First-principles data

Bismuth substituting for yttrium (Bi_Y) (12-fold site) in tetragonal YSi3 [I4/mmm] (1 out of 8) was studied in MACE-MPA-0 (machine-learned potential), where its energy of substitution equals 4.28 eV.

Lead substituting for germanium (Pb_Ge) (site 3 of 7) in trigonal Sn7Ge7Si2 [P3m1] (1 out of 21) was studied in r2SCAN+rVV10, where its energy of substitution equals 0.64 eV.

Chlorine substituting for selenium (Cl_Se) in rhombohedral NbCu3SeTe3 [R3m] (1 out of 4) was studied in hybrid DFT (HSE06) (remark: doubtful: it includes the strain energy of another functional's geometry), where its energy of substitution equals 1.35 eV.

Cobalt substituting for nickel (Co_Ni) in hexagonal NiMg5 [P-62m] (1 out of 6) was studied in DFT (r2SCAN), where its energy of substitution equals 0.82 eV.

Within AM05, Au substituting for Si in C40 CrSi2 [P6222] (1 in 18) (remark: doubtful: it includes the strain energy of another functional's geometry) is found to have an energy of substitution of 2.59 eV.

Within hybrid DFT (HSE06), silicon substituting for arsenic (Si_As) (next to 3 Ga and 1 In) in trigonal GaIn3PAs3 [P3m1] (1 out of 12) is found to have an energy of substitution of 1.76 eV.

Within r2SCAN+SOC, lutetium substituting for yttrium (Lu_Y) (site 1 of 3) in hexagonal Rh3Y7 [P6_3mc] (1 out of 28) is found to have an energy of substitution of -0.12 eV.

Iridium substituting for ruthenium (Ir_Ru) in hexagonal AlRuTi4N2 [P-6m2] (1 out of 4) was studied in DFT (PBEsol), where its energy of substitution equals -0.76 eV.